1. NMe3 adsorbed on TiN(111), with a full layer of O in the places of the next N, coverage 1.08 per nm², intact: vdW-DF2 (remark: an idealized termination; a bond of the surface opens) shortest bond from adsorbate N to surface Ti 2.17 Å
2. cubic BAs, Sb_{B}, charge +2, no free-carrier scattering, 1e20 defects/cm³: HSE06 (partly with r²SCAN force constants) + T-matrix and Boltzmann transport (remark: the same calculation in r2SCAN missed its lab check on dopants that give free carriers; from a small supercell, whose images affect the defect strongly) mean phonon-defect scattering rate (1.5 THz) 0.87 ns⁻¹, mean phonon-defect scattering rate (2 THz) 4.4 ns⁻¹, mean phonon-defect scattering rate (3 THz) 240 ns⁻¹, mean phonon-defect scattering rate (4 THz) 73 ns⁻¹, mean phonon-defect scattering rate (6 THz) 63 ns⁻¹, mean phonon-defect scattering rate (8 THz) 40 ns⁻¹
3. orthorhombic HfO₂ (Pbcn, nonpolar) with cation substitution levels of 6.25% Al and 3.12% Ce and a compensating O-site vacancy fraction of 1.56%, stress-free, one quasi-random Hf29Al2CeO63 cell: DFT (PBEsol) (remark: not checked against measurements) shortest edge of the pseudocubic cell 4.948 Å, middle edge of the pseudocubic cell 5.154 Å, longest edge of the pseudocubic cell 5.603 Å
4. amorphous In-Ga-Zn oxide (In:Ga:Zn = 1:4:1), O atom (bonded to 3 Ga; 2.73 Å from the defect) at an O vacancy holding one H (charge +1; as H on metal; the missing O was bonded to 1 In and 2 Ga; nearest metals Ga at 1.7 Å, Ga at 1.9 Å, In at 2.2 Å, Ga at 3.4 Å and In at 3.4 Å): r2SCAN meta-GGA (remark: such values missed their lab check; a learned potential made the glass) quadrupole coupling C_Q of ¹⁷O 5.99 MHz, field-gradient asymmetry η 0.39
5. the gas-phase dissociative ionization e⁻ + TaH2Cl → TaHCl + H⁺ + 2 e⁻: CCSD(T)//ωB97X-D3(BJ) (remark: not checked against measurements; a ground state's spin is unsure) thermochemical threshold energy at 0 K 16.82 eV
6. bare (110)-oriented tungsten surface, C atom (in C5MoO5; bonded to O and Mo, and to 3 W of the surface; one of 2 alike) of reacted Mo(CO)6 (split into C5MoO5 (on W) and CO (on W)), coverage 0.88 per nm²: RPBE ΔSCF on r²SCAN+rVV10 geometries (remark: not checked against measurements; other products may be lower) core-level C 1s binding-energy shift (relative to C bonded to O and Mo in gaseous hexacarbonylmolybdenum, after adding the adsorbate-free surface's work function) -3.93 eV
7. gas-phase reaction Lu(NEtMe)3 → Lu(NEtMe)2 + NEtMe: a collision-limit estimate on r²SCAN-D4//PBE0-D3(BJ) (remark: not checked against measurements) log10 of an upper bound on the high-pressure rate constant in s⁻¹ (200 °C) -15.6, log10 of an upper bound on the high-pressure rate constant in s⁻¹ (300 °C) -9.2, log10 of an upper bound on the high-pressure rate constant in s⁻¹ (400 °C) -4.7
8. clean RuAl(110) slab, Zr atom (bonded to 4 N, and to Al of the surface) of intact adsorbed Zr(NMe2)4, coverage 1.00 per nm²: PBEsol ΔSCF on r²SCAN+rVV10 geometries (remark: its lab check passed, but had no case like this; its calibration, in a metal, may not carry over; less sure for a transition metal in a compound) core-level Zr 3d5/2 binding energy (from the Fermi level, calibrated to one measured line) 179.80 eV
9. wurtzite AlN (space group P6₃mc, #186), Hᵢ-Hᵢ associate, charge 0, C3v symmetry, local vibrational mode: the 3rd highest of 3, mainly a rattling of the whole H2 molecule: RPBE at r²SCAN's lattice harmonic wavenumber 956 cm-1
10. PH₃ adsorbed on F-terminated Si(100)-(2×1) with one F per dimer atom, coverage 0.85 per nm², intact: r²SCAN+rVV10 (remark: not checked against measurements) adsorption energy (negative if bound) -0.34 eV
11. antipolar orthorhombic Pbca Hf₀.₅Zr₀.₅O₂, clamped to the polar phase's (001) plane at +2% biaxial strain, in its own lowest orientation, one quasi-random Hf16Zr16O64 cell: r²SCAN+rVV10 effective coordination number of Hf 6.8, mean bond length of Hf 2.150 Å, effective coordination number of Zr 6.8, mean bond length of Zr 2.162 Å, effective coordination number of O 3.4, mean bond length of O 2.153 Å
12. Si dangling bond (three C back bonds) near the interface of SiO₂ with the polar faces of 4H-SiC, 0.8 Å into the 4H-SiC from interface 1, the Si face, (0001), of 4H-SiC against SiO2, total charge 0, reaction: Si-H + H2O → Si-OH + H2: r2SCAN meta-GGA (remark: one path at one site in one model; only H's modes are counted; not checked against measurements) zero-point correction to the forward barrier (with hydrogen) -0.173 eV, zero-point correction to the forward barrier (with deuterium) -0.122 eV, zero-point correction to the reverse barrier (with hydrogen) 0.045 eV, zero-point correction to the reverse barrier (with deuterium) 0.032 eV, zero-point correction to the reaction energy (with hydrogen) -0.218 eV, zero-point correction to the reaction energy (with deuterium) -0.154 eV
13. amorphous InGaZnO₄ surface with OH at an areal density of 6.9 nm⁻², O atom (in AlClHO; bonded to H and Al, and to Zn of the surface) of the adsorbed product of the step O-AlCl2* + H2O → O-AlCl(OH)* + HCl (earlier: AlCl3 monomer binds at O-H and loses Cl as HCl), coverage 0.86 per nm²: PBEsol ΔSCF on r²SCAN+rVV10 geometries (remark: its lab check passed, but had no case like this; one small patch, and a learned potential made the glass; the surface is metastable, as it has a lower form; the product may have lower forms) core-level O 1s binding energy (from the vacuum level of the adsorbate-free surface, calibrated to one measured line) 536.62 eV, core-level O 1s binding-energy shift (relative to the substrate's own line) 1.97 eV
14. single gas-phase pair of neutral Cl and Cr atoms, lowest electronic state found, classical scattering by the repulsive part of the potential, by centre-of-mass energy: scalar-relativistic CCSD(T) (remark: not checked against measurements) momentum-transfer cross section (at 100 eV) 3.15 Å², momentum-transfer cross section (at 300 eV) 1.86 Å², momentum-transfer cross section (at 1000 eV) 0.922 Å², momentum-transfer cross section (at 3000 eV) 0.421 Å²
15. Si₃H₈* → SiH₃SiH₂SiH₂* + H* step on the Ni-terminated δ-Ni₂Si(100) slab (axes b < a < c): RPBE//rev-vdW-DF2 (remark: an adsorbate has partly split; the barrier may be too low, as DFT didn't follow the whole path; it probably has a faster way to split) activation barrier from the adsorbed reactant 0.03 eV
16. Ge–Si bond cleavage in GeH(SiH₃)F-SiH₃ (a cluster model of SiGe) by OH⁻ in aqueous solution, 3 further explicit waters, etchant at 1 mol/L, associative path: PBE0-D3(BJ)/SMD//B3LYP-D4 (remark: this method missed its lab check; the change with temperature is unreliable; rough, as its top isn't a saddle; a lower path may exist; ωB97M-V's barriers for Ge and SiGe are far above those from measured etch rates) log10 of the Eyring rate per bond in s⁻¹ (80 °C, 1 mol/L of etchant) -11.8
17. gas-phase dissociative attachment (e + GeH(OH) → OH + GeH⁻): CCSD(T)//ωB97X-D3(BJ) (remark: not checked against measurements) thermochemical threshold energy at 0 K 3.14 eV
18. amorphous indium zinc oxide with an atomic In:Zn ratio of 1:2, O atom (bonded to 1 In and 3 Zn; 2.51 Å from the defect) at an O vacancy (charge 0; the missing O was bonded to 2 In and 3 Zn; nearest metals Zn at 2.0 Å, In at 2.0 Å, Zn at 2.1 Å, In at 2.2 Å and Zn at 2.5 Å): LAK on r²SCAN geometries (remark: such values missed their lab check; a learned potential made the glass; it may ionize in a larger cell) quadrupole coupling C_Q of ¹⁷O -1.57 MHz
19. Mo (space group Im-3m, #229), suspended (100)-oriented film, 0.63 nm in thickness,, 4 atomic layers, with 10.1 N atoms/nm² adsorbed in an ordered layer on the top face: r2SCAN meta-GGA (remark: magnetic here, unlike the bulk, perhaps spuriously) relaxed interlayer spacing (layers 1 and 2 from the top) 1.758 Å, relaxed interlayer spacing (layers 2 and 3 from the top) 1.594 Å, relaxed interlayer spacing (layers 3 and 4 from the top) 1.427 Å
20. gaseous TiCp2Me, name: bis(cyclopentadienyl)(methyl)titanium: PBE0-D3(BJ)//ωB97X-D3(BJ) (remark: not checked against measurements) vertical ionization energy 6.29 eV, adiabatic ionization energy 6.26 eV, vertical electron affinity 0.14 eV, adiabatic electron affinity 0.36 eV, anion vertical detachment energy 0.39 eV
21. single gas-phase pair of neutral Ar and Sb atoms, lowest electronic state found, relative to the separate atoms: scalar-relativistic Hartree-Fock (remark: not checked against measurements) interaction energy (0.25 Å apart) 9573.7 eV, interaction energy (0.3 Å apart) 6384.6 eV, interaction energy (0.35 Å apart) 4316.0 eV, interaction energy (0.4 Å apart) 3037.0 eV, interaction energy (0.45 Å apart) 2212.3 eV, interaction energy (0.5 Å apart) 1660.0 eV
22. CH₂NH₂(a) → CH₂(a) + NH₂(a) on the (110) face of CsCl-prototype RuSi terminated by both Ru and Si: harmonic transition-state theory on rev-vdW-DF2 (remark: this method missed its lab check on barriers; the barrier may be too low, as DFT didn't follow the whole path) log10 of the forward rate constant in s⁻¹ (200 °C) 1.1, log10 of the forward rate constant in s⁻¹ (300 °C) 3.3, log10 of the forward rate constant in s⁻¹ (400 °C) 4.9, log10 of the backward rate constant in s⁻¹ (300 °C, per site at unit coverages) 5.3
23. gas-phase dissociation TiMe3⁺ → TiMe2 + CH3⁺: ωB97M-V//ωB97X-D3(BJ) (remark: not checked against measurements) dissociation energy at 0 K 5.47 eV
24. polar orthorhombic HfO₂ whose cation sites are 3.12% La and 3.12% Gd, with 1.56% of the O sites vacant to compensate, stress-free, one quasi-random Hf30LaGdO63 cell, uniform polarization reversal through the tetragonal structure: r²SCAN+rVV10 (remark: the tetragonal structure is distorted) mean travel of the anions relative to the cations 0.534 Å, effective charge of an anion over its travel -1.95 e